DFT results

We ran PBEsol ΔSCF on r2SCAN+rVV10 geometries on a C atom (bonded to 3 H and N; one of 2 alike) of intact adsorbed HNMe2 on fluorinated m-HfO₂(001) with 7.6 bridging F/nm² (at a coverage of 0.95/nm²) (remark: not checked against measurements; one of several forms of this termination; the surface is metastable, as it has a lower form) and found that its core-level C 1s binding-energy shift relative to C bonded to 3 H and N in gaseous HNMe2 is -0.03 eV. We ran PBEsol ΔSCF on r2SCAN+rVV10 geometries on a C atom (in C3H9Si; bonded to 3 H and Si; one of 3 alike) of reacted SiMe3Cl (split into C3H9Si (on Si) and Cl (on Si)) on bare Si(111), with adatoms and rest atoms (2×2) (coverage 0.65 per nm²) (remark: not checked against measurements; the real surface's full reconstruction is left out; other products may be lower) and found that its C 1s binding energy minus that of C bonded to 3 H and one Si in Si(CH3)3Cl gas is -1.54 eV. When a C atom (in C10H16, which has no bond to the surface; bonded to 3 H and C; one of 5 alike) of reacted Sr(C5Me5)2 (split into C10H15Sr (on O) and C10H16 (with H from the slab, with no bond to the surface)) on (101) face of alpha-cristobalite SiO₂ carrying 4.9 hydroxyls per square nanometre as single silanols (at a coverage of 0.61/nm²) is calculated with HSE06 ΔSCF on r2SCAN+rVV10 geometries (remark: not checked against measurements; other products may be lower), the core-level C 1s binding-energy shift (relative to C bonded to 3 H and C in gaseous Sr(C5Me5)2) is 0.12 eV. When a C atom (bonded to H, 2 C and Ru, and to Cu of the surface; one of 2 alike) of intact adsorbed Ru(EtCp)2 on bare Cu₂O(111) surface (at a coverage of 0.81/nm²) is calculated with r2SCAN ΔSCF on r2SCAN+rVV10 geometries (remark: not checked against measurements; another termination may be more stable; the surface is metastable, as it has a lower form), the core-level C 1s binding-energy shift (relative to C bonded to H, 2 C and Ru in gaseous Ru(EtCp)2, a mean over 2 such atoms) is 0.34 eV, the initial-state part of the C 1s shift (relative to C bonded to H, 2 C and Ru in gaseous Ru(EtCp)2, a mean over 2 such atoms) is 1.80 eV and the final-state (screening) part of the C 1s shift (relative to C bonded to H, 2 C and Ru in gaseous Ru(EtCp)2, a mean over 2 such atoms) is -1.46 eV.